DFT results

1. cubic ZnS, interstitial Ti (Ti_i): DD-RSH-CAM (remark: the guest may have taken a host atom's site) Ti–S nearest-neighbour bond length for charge 0 2.45 Å